Simulation summary

formula; case; method; remark; result
gas-phase reaction GaMe2(NC4H8) → GaMe2 + NC4H8; NC4H8: pyrrolidino; PBE0-D3(BJ); -; "R(Ga-N_LG) in the reactant, LG = leaving group 1.820 Å; total Wiberg-Mayer bond order to the dissociating ligand 1.01; relaxed bond force constant k_relaxed for the bond that dissociates 352 N/m; Bader charge of the leaving ligand in the reactant -0.56 e; vertical bond dissociation energy, electronic energy only 344 kJ mol⁻¹"
quartz-type germanium dioxide; tungsten interstitial (W(i)); r2SCAN with HSE06 band edges; "a lower state may be missing; an unsure finite-size correction; such peaks were too low in GaN"; E_em (radiative e⁻ capture, initial charge +4) 2.24 eV
amorphous SiO2 with one OH group per six Si atoms (Si36O75H6 model); one N2 molecule, lowest-energy site in one cell, centered 3.08 Å from the nearest atom of the pristine glass, shortest contact N–H 2.91 Å; r2SCAN on r2SCAN+rVV10 geometries; "not checked against measurements; the glass is a bond-switching model"; solution energy E_sol (gas-phase reference, negative = bound) -0.03 eV
t-phase (P42/nmc) ZrO2 with Si dopants on 3.12% of cation sites and non-charge-compensating vacancies on 3.12% of O sites; cell and ions relaxed to zero stress, single Zr31SiO62 SQS cell; HSE06 on r2SCAN+rVV10 geometries; not checked against measurements; "HOMO offset relative to the polar orthorhombic Pca2_1 phase, with levels aligned at the anions -0.25 eV; conduction band minimum relative to that of the polar Pca21 phase (aligned at the anions) -0.03 eV"
dissociation step SiH2N(CH3)2(a) → N(CH3)2(a) + SiH2(a) on the Si-terminated (10-11) slab of hexagonal MoSi2; -; harmonic transition-state theory on r2SCAN+rVV10//rev-vdW-DF2; "the same calculation in rev-vdW-DF2 missed its lab check on barriers; the surface itself rearranges; further bonds break past the saddle"; "log10(k_f/s⁻¹) at 200 °C 8.4; log10(k_f/s⁻¹) at 300 °C 9.2; log10(k_f/s⁻¹) at 400 °C 9.7"
(2×2)-O_hcp/Ru(0001) at θ_O = 0.25; "C atom (bonded to 3 H and N; C-N 1.46 Å; one of 4 alike) of intact adsorbed HfCp(NMe2)3, at a coverage of 0.99/nm²"; PBEsol ΔSCF on r2SCAN+rVV10 geometries; its lab check passed, but had no case like this; C 1s binding energy (referenced to the Fermi level, calibrated to one measured line) 285.22 eV
wurtzite GaN alloyed with Ca and Ti at 4.17% and 4.17% of the cation sites, respectively; cell and ions relaxed to zero stress, single Ga44Ca2Ti2N48 SQS cell; r2SCAN+rVV10; -; "average Born effective charge of N perpendicular to the c axis -2.67 e; Z*_33(N), mean, with axis 3 along c -2.82 e"
gas-phase reaction Hf(iPr)Cl3 → HfCl3 + iPr; -; PBE0-D3(BJ); not checked against measurements; "BDE_298 276.0 kJ mol⁻¹; molar reaction entropy Δ_rS_m at 298 K and 1 bar 178 J/(mol K)"
gaseous Al(allyl)3; name: tris(allyl)aluminium; PBE0-D3(BJ)//ωB97X-D3(BJ); not checked against measurements; "vertical IE 7.81 eV; adiabatic ionisation potential (AIP) for forming the rearranged cation 7.50 eV; adiabatic electron affinity (rearranged anion) 0.38 eV; VDE of the rearranged anion 1.35 eV"
a-InGaZnO4 at a low density of 5.53 g/cm³; "Zn atom (neighbours O at 1.96, 1.99, 2.02 and 2.04 Å; nearest metal In at 2.99 Å; 2.67 Å from the defect) at interstitial H (charge +1; as a hydroxyl; nearest metals Zn at 2.4 Å, Zn at 2.5 Å, Zn at 2.7 Å, In at 3.1 Å and Ga at 3.4 Å)"; LAK on r2SCAN geometries; "such values missed their lab check; a learned potential made the glass; includes a lasting rearrangement of the glass"; "electric quadrupole interaction constant C_Q(⁶⁷Zn) 10.9 MHz; asymmetry parameter of the nuclear quadrupole interaction 0.83"
WOBr3* → WOBr2* + Br* on W(110); -; r2SCAN+rVV10//rev-vdW-DF2; "this method puts whole depositions too far uphill; a bond is so stretched that an adsorbate may be little more than its pieces"; reaction energy relative to isolated adsorbed species, without coadsorbate interactions -0.46 eV
MoF6 adsorbed on bare rutile SnO2(110); coverage 0.78 per nm², reacted: split into MoF5 (on O and Sn) and F (on Sn), 1 Mo-F bond opened; r2SCAN+rVV10; "not checked against measurements; depends on the slab's thickness; other products may be lower"; E_ads for reactive adsorption from the gas phase (negative if exothermic) -2.45 eV
Sn_Si defect in the topmost plane of the Si-terminated (10-12) surface of NbSi2; -; rev-vdW-DF2; -; "Δz of Sn from the topmost clean-surface atoms (positive outward) 0.48 Å; Sn displacement from the ideal lattice site 0.48 Å; minimum Sn–Si interatomic distance 2.81 Å; minimum Sn–Nb interatomic distance 2.87 Å; Bader net atomic charge Q(Sn) -0.09 e; largest atomic displacement in the host lattice 0.05 Å"
gas-phase dissociative ionization e⁻ + GeCl3(OSiMe3) → GeCl2(OSiMe3) + Cl⁺ + 2 e⁻; -; r2SCAN-D4//ωB97X-D3(BJ); not checked against measurements; thermochemical threshold E_th(0 K) 16.84 eV
SnO2 (P42/mnm) with Ti on 4.17% of the Sn sites (1.1×10²¹ cm⁻³); periodic array of neutral dopants, at the undoped r2SCAN lattice; r2SCAN; not checked against measurements; "average relative change in lattice parameter for an unconstrained cell -0.185 %; strain along the c axis if the cell were allowed to relax -0.281 %; lattice strain ε_⊥c for an unconstrained cell -0.137 %; (Δa/a)/N_dopant -1.61 Å³; computed change in E_g due only to the lattice strain from the dopants 0.068 eV"
one K atom on suspended single-layer 1H-MoSe2 containing one Mo vacancy; adatom at its adsorption site, supercell with 80 sheet atoms; r2SCAN+rVV10; -; "top filled electronic level, measured from the vacuum level on the side where the atom sits -4.33 eV; LUMO level, with the atom-side vacuum level as zero -4.00 eV"
the gas-phase oxygen transfer WOF4 + CO → WF4 + CO2; -; ωB97X-D3(BJ); -; "bond length r(W–O) (reactant 1, reacting bond) 1.67 Å; W–O Mayer bond order in the first reactant (reacting bond) 2.17; W Hirshfeld charge (first reactant) 1.01 e"
reaction HCOOH* + F* → HCOO* + HF* on the Rh(111) surface; -; optB88-vdW//rev-vdW-DF2; not checked against measurements; reaction energy relative to isolated adsorbed species, without coadsorbate interactions -0.41 eV
rearranged form of fluorinated rutile TiO2(110), with terminal F and bridging F, after replacing 1.7 O per nm² by 2 F each; 1.15 nm² surface cell; HSE06//r2SCAN+rVV10; "a rebuilt layer, which a real surface needn't reach; sensitive to the slab's thickness"; "VBM of the upper half of the slab vs. vacuum -10.02 eV; local LUMO energy in the slab's upper half (vacuum level as zero) -5.84 eV"
SiH2I2 adsorbed on Si-terminated TaSi2(10-12); -; rev-vdW-DF2; some starts fell apart, so it may be short-lived; "change in zero-point energy upon adsorption -0.01 eV; Bader net charge Q_ads -0.57 e; adsorption-induced work function change at a coverage of one adsorbate per 1.53 nm² -0.15 eV; ω_max of the adsorbate (harmonic) 2155 cm-1"
the reaction CH3NH* → CH3* + NH* on Si-terminated Mo5Si3(110); -; harmonic transition-state theory on rev-vdW-DF2; this method missed its lab check on barriers; "log10(k_f/s⁻¹) at 200 °C -10.8; log10(k_f/s⁻¹) at 300 °C -6.5; log10(k_f/s⁻¹) at 400 °C -3.5; log10 of the reverse rate constant in s⁻¹ at 300 °C, per site at unit coverages -10.8"
amorphous In-Ga mixed oxide with a molar In-to-Ga ratio of 3:1; "O atom (bonded to 4 In; 3.79 Å from the defect) at an O vacancy holding one H (charge +1; as H on metal; the missing O was bonded to 3 In and 1 Ga; nearest metals In at 2.1 Å, In at 2.4 Å, In at 2.5 Å, Ga at 3.2 Å and Ga at 3.4 Å)"; r2SCAN; "such values missed their lab check; a learned potential made the glass; includes a lasting rearrangement of the glass"; "¹⁷O C_Q -2.65 MHz; asymmetry parameter of the nuclear quadrupole interaction 0.78"
silicon; germanium-antimony pair (GeSi–SbSi), q = +1; r2SCAN; "such values missed their lab check; one k-point can split like atoms by about 0.3 eV; the frozen core may make Si's shifts 10 to 20% too large"; "Si 2p core-electron binding energy shift ΔCEBE referenced to defect-free bulk (initial-state model, mean of 3 atoms at a distance of 3.0 Å from the defect centre) 0.37 eV; Si 2p core-electron binding energy shift ΔCEBE referenced to defect-free bulk (initial-state model, mean of 3 atoms at a distance of 3.2 Å from the defect centre) 0.62 eV; Si 2p core-electron binding energy shift ΔCEBE referenced to defect-free bulk (initial-state model, mean of 5 atoms at a distance of 4.0 Å from the defect centre) 0.28 eV; Si 2p core-electron binding energy shift ΔCEBE referenced to defect-free bulk (initial-state model, mean of 2 atoms at a distance of 4.1 Å from the defect centre) 0.32 eV; Si 2p core-electron binding energy shift ΔCEBE referenced to defect-free bulk (initial-state model, mean of 3 atoms at a distance of 4.8 Å from the defect centre) 0.21 eV"
product complex of the gas-phase silylation Ni(CH2CHCH2)Cp + SiH4 → Ni(SiH3)Cp + CH3CHCH2; 2S+1 = 1; ωB97X-D3(BJ); -; "entropy relative to the separated reactants at 298 K and 1 bar -139.7 J/(mol K); length of the extra carbon-silicon bond connecting the two reaction partners 2.92 Å; MBO(C–Si) for the additional bond between reactants 1 and 2 0.13; q_Hirshfeld (first reactant fragment) 0.04 e"
Hhfac adsorbed on Ir(111); Hhfac: hexafluoroacetylacetone (enol); r2SCAN+rVV10//rev-vdW-DF2; the same calculation in rev-vdW-DF2 missed its lab check on binding energies; "Gibbs adsorption energy within the harmonic approximation at 200 °C and 10 Pa -0.84 eV; Gibbs adsorption energy within the harmonic approximation at 300 °C and 10 Pa -0.52 eV; Gibbs adsorption energy within the harmonic approximation at 400 °C and 10 Pa -0.21 eV"
pristine MgO(100) surface; reaction Mg* + CH3SH(g) → Mg(SCH3)* + H* (on O) at a top Mg atom (originally bonded to 5 O), 1.41 nm² surface cell; HSE06-D3(BJ)//r2SCAN+rVV10; not checked against measurements; ligand uptake energy (negative = exothermic) -0.74 eV
gaseous RhCp2; name: bis(cyclopentadienyl)rhodium; binary-encounter-Bethe (BEB) theory on Hartree-Fock orbitals with an ωB97M-V threshold; "not checked against measurements; Hartree-Fock's electronic state may differ from DFT's"; "total electron ionization cross section at 8 eV 0.655 Å²; total electron ionization cross section at 10 eV 1.54 Å²; total electron ionization cross section at 12 eV 3.08 Å²; total electron ionization cross section at 15 eV 5.70 Å²; total electron ionization cross section at 20 eV 11.1 Å²; total electron ionization cross section at 30 eV 19.3 Å²"
SiHMe3 adsorbed on chlorinated monoclinic HfO2(-111), with 2.3 terminal Cl and 6.9 bridging Cl per nm²; molecularly adsorbed at 0.76 per nm²; r2SCAN+rVV10; not checked against measurements; adsorption energy (negative if bound) -0.39 eV
hydroxyl-terminated α-Al2O3(0001) (15.3 μ-OH/nm²); "band of the Al-O stretch of OH bonded to two Al (mixed with the bend of OH bonded to two Al; motion of the slab's own bonds; 5 modes per cell) at the reacting site before the step O-H* + O-HfCl3* → (O)2HfCl2* + HCl (earlier: HfCl4 binds at O-H and loses Cl as HCl), cell area 1.4 nm²"; PBEsol; "not checked against measurements; less sure, as it couples to atoms that were held"; infrared band strength per cell for out-of-plane polarisation 18 km/mol
SiI3N(C(CH3)(NCH(CH3)2))(CH(CH3)2) on the Co/Si-terminated CoSi(100) surface; -; rev-vdW-DF2; "an adsorbate has partly split; a lower, chelated state may have been missed"; "shortest bond between an Si atom of the adsorbate and an Si atom of the surface 2.67 Å; minimum adsorbate–surface I–Co distance 2.53 Å; largest C-C bond length inside the adsorbate 1.53 Å; max. C-N bond length (adsorbate) 1.49 Å; N–Si bond distance in the adsorbate 1.76 Å; max. Si-I bond length (adsorbate) 3.07 Å"
gaseous Ga(iPr)3; -; PBE0-D3(BJ); -; "Ga-C bond length (central atom to ligand) 1.987 Å; q_IAO of the central Ga 0.83 e; atoms-in-molecules (AIM) charge of the central Ga atom 1.26 e"
Cu dissolved interstitially in low-k organosilicate glass (SiCOH) with two CH3 groups for every three Si; total charge +1, sample mean over the set of cells; PBEsol on r2SCAN geometries; "not checked against measurements; the glass is a bond-switching model"; effective migration barrier over 10 Å, measured from the lowest site 0.74 eV